formula	functional	r(Mo···H) of the scissile bond in the transition structure [Å]	magnitude of the imaginary vibrational wavenumber at the saddle point, slab kept rigid [cm^-1]	transition-state net Bader charge of the adsorbate [e]	ZPVE correction to the forward barrier height [eV]
decomposition of surface-bound MoHF4 to surface-bound MoF4 and hydrogen adatom on Mo(110)	rev-vdW-DF2	1.96	67	-1.39	-0.02